Calculated properties

hydroxylated α-cristobalite SiO$_2$(101) with 4.9 single silanols per nm², reaction O-V(NMe2)3* → O-V(NMe2)(NMeCH2)* + HNMe2 (hydrogen transfer between ligands; following O-H* + V(NMe2)4 → O-V(NMe2)3* + HNMe2; the grafted V is bonded to one O of the surface), 1.63 nm² surface cell
functional: ωB97M-V//r2SCAN+rVV10
remark: not checked against measurements; the reference surface isn't in its lowest form
desorption energy of the gas-phase product: 0.93 eV

bare Co(0001), reaction F* + SiF3* → SiF4 (ligand's removal by a reducing agent's fragment; following SiF4 → SiF3* + F*; the grafted Si is bonded to one Co of the surface), 0.84 nm² cell
functional: RPBE//r2SCAN+rVV10
remark: not checked against measurements; includes a rearrangement after desorption
desorption energy of the gas-phase product: -1.36 eV

fluorinated ($\bar{1}$11) surface of monoclinic HfO$_2$ with 18.3 F atoms per nm², ligand transfer F* + Htfac → tfac* + HF (tfac = trifluoroacetylacetonate), which hands tfac to a top Hf atom (originally bonded to 5 F and 3 O), 1.31 nm² surface cell
functional: ωB97M-V//r2SCAN+rVV10
remark: not checked against measurements; includes a rearrangement after desorption; the starting site has a lower form; the surface is metastable, as it has a lower form
desorption energy of the volatile product: -0.75 eV